tetragonal Mg2SrBaSi2 in P4mm, neutral Ba monovacancy, 24-atom cell, from the pure elements by HSE06 (remark: doubtful: it includes the strain energy of another functional's geometry) -> ΔEf 3.01 eV